FrNaPo (space group P4/nmm) / r2SCAN+rVV10 / energy above the convex hull: 0.0 meV atom⁻¹ / density ρ: 5.82 g/cm3 / SOC-corrected formation energy: -1.002 eV atom⁻¹
Mo2Pd5Pt5 (space group C2/m) / DFT-r2SCAN / real permittivity ε′ at 633 nm: -14 / imaginary part of the dielectric function at 633 nm: 47